Relaxed structures from a DFT study of interstitial O near the interface of SiO2 on the polar faces of 4H-SiC

They can include metastable forms and reference structures, such as a clean host or a free molecule. Learned potentials proposed many of the starting structures, and made any amorphous part.

A periodic cell (C182H16O127Si240, charge -2), relaxed in HSE06:
565
Lattice="10.6704 11.089 0 -11.524 11.089 0 -0.8096 0.6209 25.9901" pbc="T T T"
C 4.073 4.624 0.479
C 3.634 15.726 0.515
C -7.93 7.627 0.642
C 3.169 7.628 0.623
C 0.962 5.298 0.695
C -4.942 6.865 0.716
C 6.171 6.852 0.675
C -2.831 9.035 0.714
C 8.273 9.033 0.71
C 5.309 9.841 0.746
C 2.32 10.58 0.736
C -3.561 12.138 0.75
C 7.537 12.141 0.742
C -6.584 12.722 0.655
C 4.507 12.726 0.654
C 0.545 16.393 0.737
C 1.889 2.384 0.776
C -1.084 3.056 0.796
C -1.914 6.068 0.816
C 0.16 8.284 0.77
C -5.794 9.818 0.795
C -8.78 10.564 0.775
C -0.672 11.205 0.779
C 10.424 11.207 0.782
C 1.461 13.479 0.771
C -1.509 14.144 0.806
C -4.491 14.983 0.791
C 6.605 14.981 0.795
C -2.336 17.159 0.819
C -0.244 19.383 0.82
Si 2.744 5.828 1.145
Si -7.891 13.994 1.244
Si 3.203 13.984 1.248
Si 2.326 16.942 1.185
Si -6.22 8.087 1.347
Si 4.905 8.102 1.301
Si 1.867 8.837 1.312
Si -4.065 10.329 1.288
Si 7.028 10.334 1.279
Si -5.794 16.226 1.314
Si 5.311 16.219 1.308
Si 0.608 3.59 1.397
Si -2.359 4.324 1.408
Si -3.239 7.322 1.365
Si -1.115 9.496 1.388
Si -7.061 11.047 1.375
Si 4.031 11.036 1.382
Si -10.065 11.758 1.399
Si 1.04 11.754 1.39
Si -4.926 13.272 1.369
Si 6.166 13.265 1.367
Si 0.181 14.672 1.401
Si -2.791 15.413 1.408
Si -3.674 18.408 1.357
Si 1.467 19.912 1.359
Si -1.546 20.593 1.391
Si -0.217 6.586 1.451
Si -1.889 12.454 1.515
Si 9.203 12.462 1.511
Si -0.652 17.676 1.451
C 2.715 5.716 3.006
C 5.023 8.116 3.115
C 1.791 8.909 3.132
C 2.328 16.933 3.135
C -3.224 7.322 3.245
C -6.221 8.071 3.228
C -4.075 10.316 3.203
C 7.054 10.337 3.194
C 4.028 11.018 3.25
C 6.165 13.24 3.249
C -7.893 13.962 3.169
C 3.193 13.989 3.172
C -5.809 16.215 3.204
C 5.3 16.201 3.206
C -3.618 18.403 3.238
C 1.48 19.895 3.244
C 0.602 3.595 3.271
C -2.362 4.358 3.277
C -0.211 6.578 3.297
C -1.131 9.53 3.266
C -7.063 11.03 3.252
C -10.055 11.757 3.274
C 1.032 11.79 3.267
C -1.926 12.482 3.346
C 9.177 12.482 3.343
C -4.932 13.243 3.251
C 0.19 14.711 3.275
C -2.789 15.45 3.277
C -0.638 17.664 3.301
C -1.521 20.614 3.27
Si 2.337 4.109 3.788
Si 4.368 6.43 3.832
Si -4.504 8.572 3.841
Si 6.626 8.586 3.808
Si -6.216 14.501 3.846
Si 4.882 14.473 3.847
Si 1.917 15.213 3.827
Si 4.023 17.429 3.829
Si 0.205 1.9 3.927
Si -0.643 4.864 3.895
Si -3.657 5.596 3.859
Si 1.602 7.111 3.858
Si -1.499 7.797 3.89
Si 3.571 9.175 3.874
Si -7.489 9.307 3.872
Si 0.59 10.054 3.855
Si -2.383 10.753 3.904
Si 8.726 10.762 3.902
Si -5.358 11.524 3.868
Si 5.723 11.506 3.861
Si 2.767 12.248 3.857
Si -8.335 12.266 3.861
Si -0.217 12.997 3.926
Si -3.229 13.727 3.896
Si 7.868 13.724 3.896
Si -1.082 15.939 3.899
Si -4.108 16.688 3.856
Si 1.075 18.161 3.857
Si -1.936 18.892 3.892
Si 0.191 21.118 3.886
O 3.18 7.554 4.342
C 2.343 4.125 5.721
C -4.514 8.567 5.742
C 6.598 8.57 5.726
C 1.917 15.22 5.74
C 4.025 17.434 5.734
C 0.2 1.898 5.802
C -0.667 4.845 5.78
C -3.66 5.597 5.753
C 4.513 6.291 5.79
C 1.414 7.054 5.806
C -1.529 7.809 5.78
C -7.492 9.305 5.766
C 3.619 9.365 5.812
C 0.613 10.037 5.767
C -2.379 10.757 5.786
C 8.725 10.758 5.784
C -5.356 11.503 5.761
C 5.745 11.514 5.761
C -8.34 12.262 5.765
C 2.756 12.274 5.767
C -0.227 12.992 5.802
C -3.227 13.721 5.779
C 7.867 13.722 5.778
C -6.204 14.46 5.754
C 4.885 14.473 5.75
C -1.076 15.94 5.779
C -4.069 16.68 5.756
C 1.068 18.165 5.754
C -1.936 18.898 5.776
C 0.194 21.12 5.781
Si 0.645 3.637 6.372
Si -2.371 4.359 6.372
Si 2.765 5.857 6.372
Si -0.245 6.572 6.399
Si -3.237 7.33 6.362
Si -6.215 8.069 6.371
Si 4.878 8.062 6.362
Si 1.907 8.79 6.38
Si -1.084 9.53 6.392
Si -4.083 10.277 6.397
Si 7.01 10.275 6.388
Si -7.062 11.029 6.391
Si 4.04 11.045 6.41
Si -10.042 11.762 6.402
Si 1.056 11.753 6.396
Si -1.945 12.485 6.385
Si 9.152 12.486 6.385
Si -4.939 13.225 6.378
Si 6.159 13.225 6.376
Si -7.912 13.992 6.377
Si 3.185 13.983 6.386
Si 0.215 14.719 6.381
Si -2.793 15.452 6.373
Si -5.772 16.182 6.39
Si 5.302 16.2 6.361
Si 2.336 16.935 6.383
Si -0.643 17.67 6.371
Si -3.665 18.419 6.355
Si 1.479 19.89 6.39
Si -1.516 20.623 6.397
C -3.241 7.333 8.244
C 5.298 16.203 8.248
C -3.661 18.423 8.239
C 0.645 3.631 8.259
C -2.371 4.358 8.257
C 2.758 5.839 8.29
C -0.233 6.577 8.278
C -6.213 8.066 8.269
C 4.892 8.067 8.276
C -9.191 8.8 8.283
C 1.902 8.802 8.29
C -1.087 9.536 8.285
C -4.084 10.279 8.292
C 7.014 10.283 8.289
C -7.063 11.022 8.291
C 4.038 11.039 8.312
C -10.045 11.762 8.295
C 1.053 11.761 8.295
C -1.946 12.48 8.261
C 9.149 12.482 8.261
C -4.94 13.213 8.266
C 6.153 13.219 8.265
C -7.91 13.976 8.286
C 3.187 13.979 8.291
C 0.221 14.719 8.262
C -2.788 15.444 8.258
C -5.781 16.188 8.275
C 2.332 16.934 8.284
C -0.638 17.673 8.25
C -1.513 20.627 8.285
Si -1.056 3.109 8.845
Si -1.943 6.114 8.837
Si -1.481 14.194 8.848
Si -4.526 14.941 8.848
Si 6.564 14.947 8.836
Si -2.363 17.205 8.822
Si 1.052 5.35 8.91
Si -4.935 6.833 8.888
Si -7.91 7.568 8.915
Si 3.189 7.567 8.908
Si 0.198 8.299 8.902
Si -2.799 9.046 8.901
Si -5.789 9.786 8.92
Si 5.307 9.786 8.921
Si -8.766 10.526 8.914
Si 2.334 10.523 8.915
Si -11.762 11.269 8.904
Si -0.661 11.264 8.904
Si -3.648 12.006 8.915
Si 7.446 12.008 8.912
Si -6.641 12.744 8.936
Si 4.457 12.747 8.948
Si -9.613 13.496 8.919
Si 1.485 13.489 8.922
Si -7.488 15.7 8.916
Si 3.606 15.699 8.917
Si 0.626 16.436 8.909
Si -5.361 17.92 8.888
Si -0.23 19.392 8.899
Si -3.231 20.136 8.898
C -1.044 3.094 10.71
C -1.943 6.12 10.685
C -1.468 14.181 10.711
C -4.535 14.93 10.698
C 6.554 14.937 10.689
C -2.361 17.209 10.673
C 1.051 5.342 10.825
C -4.934 6.831 10.788
C -7.905 7.569 10.822
C 3.193 7.568 10.824
C 0.192 8.295 10.797
C -2.802 9.044 10.8
C -5.789 9.784 10.827
C 5.31 9.786 10.831
C -8.77 10.525 10.805
C 2.328 10.526 10.809
C -11.765 11.275 10.799
C -0.667 11.273 10.8
C -3.644 12.01 10.828
C 7.451 12.013 10.827
C -9.616 13.5 10.83
C 1.483 13.499 10.832
C -7.484 15.697 10.829
C 3.61 15.7 10.826
C 0.625 16.432 10.821
C -5.356 17.918 10.79
C -0.233 19.385 10.791
C -3.229 20.135 10.797
C -6.643 12.739 10.87
C 4.454 12.745 10.879
Si -2.367 4.353 11.092
Si -2.788 15.442 11.092
Si -1.511 1.427 11.449
Si -5.327 5.093 11.386
Si 2.765 5.844 11.449
Si -0.26 6.561 11.394
Si -3.218 7.299 11.388
Si -9.202 8.801 11.414
Si 1.897 8.799 11.415
Si -1.083 9.541 11.393
Si -4.077 10.279 11.437
Si 7.019 10.281 11.436
Si -10.053 11.767 11.403
Si 1.046 11.764 11.406
Si -1.935 12.513 11.45
Si -5.751 16.18 11.386
Si -0.685 17.65 11.393
Si -3.642 18.388 11.384
Si -1.512 20.633 11.39
Si 0.604 3.623 11.453
Si -6.198 8.061 11.461
Si 4.901 8.06 11.459
Si -7.076 11 11.477
Si 4.022 10.999 11.478
Si -4.917 13.251 11.451
Si 6.179 13.255 11.451
Si -7.923 13.992 11.497
Si 3.174 13.992 11.5
Si 0.178 14.71 11.454
Si 2.337 16.933 11.45
C -2.359 4.334 12.816
C -2.781 15.427 12.816
C -5.28 5.081 13.269
C -0.287 6.53 13.299
C -3.199 7.268 13.285
C -9.22 8.796 13.291
C 1.877 8.795 13.294
C -1.082 9.557 13.265
C -4.078 10.279 13.328
C 7.02 10.28 13.328
C -10.048 11.766 13.264
C 1.048 11.767 13.266
C -5.705 16.169 13.27
C -0.712 17.62 13.296
C -3.622 18.357 13.282
C -1.508 20.646 13.262
C -1.515 1.451 13.43
C 0.563 3.625 13.41
C 2.784 5.858 13.358
C -6.18 8.055 13.405
C 4.919 8.054 13.407
C -7.078 10.98 13.403
C 4.019 10.98 13.405
C -1.941 12.541 13.431
C -4.902 13.265 13.386
C 6.195 13.266 13.386
C 0.137 14.715 13.411
C 2.357 16.948 13.357
C -7.942 14.01 13.463
C 3.154 14.011 13.466
Si -0.904 4.791 13.841
Si -3.459 5.434 13.789
Si -1.502 7.813 13.842
Si -1.329 15.881 13.843
Si -3.885 16.525 13.788
Si -1.928 18.902 13.841
Si -2.742 2.879 13.874
Si -6.543 6.297 13.917
Si 4.555 6.297 13.917
Si 1.42 7.07 13.891
Si -10.481 10.046 13.878
Si 0.617 10.045 13.88
Si -2.369 10.774 13.926
Si 8.729 10.774 13.925
Si -3.167 13.97 13.871
Si 0.993 18.161 13.89
Si 0.224 1.873 13.988
Si 2.246 4.196 14.036
Si -4.435 8.525 13.957
Si 6.663 8.525 13.956
Si -7.543 9.215 14.028
Si 3.555 9.214 14.03
Si -5.355 11.518 13.963
Si 5.742 11.517 13.963
Si -8.364 12.236 13.959
Si 2.733 12.235 13.96
Si -0.203 12.961 13.99
Si -6.176 14.503 13.957
Si 4.921 14.503 13.958
Si 1.819 15.285 14.039
C -2.377 4.406 15.132
C -2.803 15.495 15.131
H 1.262 7.141 15.339
H 0.835 18.232 15.337
O -6.309 6.162 15.549
O 4.791 6.161 15.549
O -1.56 7.942 15.474
O -10.429 10.211 15.525
O 0.667 10.213 15.527
O -1.983 19.031 15.473
O -4.108 8.561 15.59
O 6.993 8.56 15.588
O -7.775 8.94 15.649
O -2.365 10.511 15.558
O 8.736 10.51 15.558
O -5.462 11.528 15.582
O 5.636 11.529 15.582
O -8.574 12.114 15.59
O 2.523 12.116 15.592
O -6.015 14.716 15.591
O 5.083 14.719 15.591
O 0.424 1.654 15.651
O 1.992 4.484 15.655
O 3.324 8.94 15.651
O -0.001 12.746 15.654
O 1.562 15.576 15.657
Si -2.612 9.001 16.12
Si -3.036 20.089 16.119
H -2.395 4.448 16.217
Si -9.998 11.629 16.212
Si 1.099 11.631 16.214
H -2.821 15.535 16.216
Si -6.343 16.002 16.514
Si 4.753 16.004 16.514
H -0.708 1.764 17.066
Si 2.397 5.136 17.088
O 2.441 6.75 17.089
Si -8.025 8.246 17.106
Si 3.072 8.247 17.108
Si -5.311 11.839 17.143
Si 5.787 11.841 17.142
H -1.131 12.852 17.078
Si 1.969 16.226 17.091
O 2.011 17.84 17.09
O -4.08 12.864 17.327
O 7.019 12.865 17.323
O -7.648 15.662 17.403
O 3.448 15.663 17.403
O -4.835 5.279 17.651
O -2.352 8.943 17.688
O -6.643 12.555 17.738
O 4.455 12.56 17.736
O -5.259 16.363 17.651
O -2.776 20.03 17.687
O -6.568 8.187 17.789
O 4.527 8.191 17.795
O -9.879 11.487 17.814
O 1.22 11.49 17.816
O -1.081 1.559 17.932
O -5.04 10.41 17.867
O 6.056 10.412 17.868
O -1.512 12.636 17.939
O -9.018 9.095 18.062
O 2.075 9.095 18.062
O 1.501 4.59 18.318
O 1.077 15.683 18.325
Si -2.92 13.243 18.384
Si 8.178 13.248 18.379
O -2.394 3.781 18.508
O -2.814 14.865 18.511
Si -5.53 9.071 18.637
Si 5.568 9.074 18.641
O -2.159 6.48 18.712
O -2.588 17.565 18.705
Si -2.715 7.988 18.933
Si -9.624 10.317 18.934
Si 1.474 10.318 18.935
Si -3.141 19.074 18.93
O -4.326 8.075 19.041
O -4.751 19.166 19.041
Si -6.982 13.306 19.136
Si 4.117 13.308 19.135
Si -5.23 5.039 19.245
Si -5.656 16.124 19.245
O -8.543 13.695 19.266
O 2.556 13.698 19.269
O -6.053 14.573 19.413
O 5.044 14.576 19.412
Si -2.412 5.072 19.487
Si -2.837 16.159 19.485
Si 1.878 3.714 19.643
Si 1.454 14.805 19.649
H -6.277 5.938 19.717
O 0.065 10.017 19.653
H -6.702 17.025 19.717
O -0.362 21.101 19.652
O -3.347 12.543 19.777
O 7.754 12.544 19.77
O -6.251 9.552 19.984
O 4.853 9.556 19.991
O -3.888 5.229 20.13
O -4.313 16.313 20.128
O 0.521 3.009 20.173
O -8.594 10.659 20.156
O 2.507 10.661 20.154
O 0.098 14.102 20.182
O -2.056 8.597 20.258
O -6.574 12.249 20.275
O 4.526 12.252 20.273
O -2.476 19.674 20.257
O -1.321 4.845 20.645
O -1.744 15.941 20.644
Si -7.045 10.764 20.669
Si 4.054 10.768 20.672
Si -1.005 9.684 20.818
Si -1.434 20.768 20.815
O 2.43 4.657 20.863
O 2.008 15.747 20.872
Si -0.514 3.593 21.288
O -1.847 10.975 21.306
O 9.244 10.967 21.3
Si -2.849 12.249 21.281
Si 8.247 12.247 21.274
Si -0.942 14.688 21.291
O -1.55 2.45 21.724
O -1.982 13.548 21.726
O 1.037 6.679 21.76
O 0.63 17.782 21.764
O -0.237 9.001 22.064
O -0.664 20.092 22.067
Si 1.657 5.239 22.176
O -6.575 10.678 22.213
O 4.52 10.692 22.217
O -4.177 12.021 22.196
O 6.919 12.029 22.187
Si 1.234 16.332 22.18
O 0.42 4.201 22.478
O -0.009 15.303 22.482
Si 0.19 7.622 22.772
Si -0.227 18.717 22.772
Si -5.471 11.526 23.067
Si 5.628 11.538 23.066
O -1.147 6.796 23.213
O -1.545 17.872 23.224
O 2.547 5.48 23.496
O 2.112 16.582 23.511
O -6.303 12.652 23.832
O 4.806 12.674 23.83
O 1.156 7.904 24.036
O 0.728 19.008 24.047
O -2.287 4.455 24.104
O -2.686 15.549 24.128
O -7.386 14.781 24.214
O 3.699 14.795 24.237
O -1.35 2.034 24.336
O -6.026 6.005 24.322
O -7.164 8.194 24.29
O 3.938 8.188 24.268
O -4.429 8.257 24.299
O 2.36 10.113 24.317
O -4.928 10.654 24.294
O 6.184 10.663 24.284
O -0.001 11.275 24.33
O 2.217 12.674 24.346
O -1.778 13.123 24.335
O -6.441 17.085 24.276
O -4.844 19.348 24.277
O -8.728 10.12 24.351
O -2.388 10.385 24.355
O -11.097 11.266 24.353
O -8.89 12.673 24.382
O -2.806 21.469 24.358
Si -1.539 5.875 24.481
Si -1.931 16.965 24.5
Si -7.823 16.256 24.604
Si 3.257 16.265 24.625
Si -5.781 7.522 24.844
Si 5.324 7.511 24.815
Si -8.657 8.569 24.787
Si 2.443 8.565 24.777
Si 7.317 9.676 24.848
Si -7.436 13.295 24.765
Si 3.659 13.297 24.764
Si -3.782 9.679 24.856
Si -9.599 11.331 24.928
Si 1.504 11.334 24.899
Si -1.461 11.634 24.911
Si 9.631 11.637 24.915
Si -2.308 3.128 25.069
Si -2.729 14.212 25.079
O -0.135 5.655 25.282
O -0.52 16.764 25.313
O -2.584 6.744 25.366
O -4.08 13.235 25.362
O 7.013 13.243 25.355
O -2.968 17.852 25.374
H 4.471 10.523 25.647
H 0.995 3.015 25.673
H -0.722 8.84 25.67
H -6.632 10.448 25.693
H 0.572 14.112 25.667
H -5.267 15.59 25.687
H 5.827 15.59 25.691
H -1.074 19.959 25.716
